First-principles data

the bond-breaking step RuOF* → RuO* + F* on oxygen-precovered ruthenium (0001), 7.9 O nm⁻² (supercell area of 1.02 nm²) was studied in optB88-vdW//rev-vdW-DF2 (remark: this method puts whole depositions too far uphill), where its reaction energy with each species adsorbed separately equals 1.00 eV.